Calculated properties

Calculations on the cyclic adsorbate CH(SiCl3)CHCHCHCH on the Si termination of HfSi(210) (lattice constants a > c > b) with rev-vdW-DF2 yield a shortest bond from adsorbate Cl to surface Hf of 2.94 Å, a shortest bond from adsorbate C to surface Hf of 2.76 Å, a longest Cl-Si bond length within the adsorbate of 2.11 Å, a Si-C bond length within the adsorbate of 1.88 Å and a longest C-C bond length within the adsorbate of 1.51 Å.